Ca₀.₅Pb₀.₅HfO₃/KNbO₃ heterojunction, coherently strained to (001)-oriented KNbO₃; a dielectric-dependent hybrid with spin–orbit coupling (remark: this method failed a lab check: barrier for electrons); electron barrier from the first layer into the second: -2.41 eV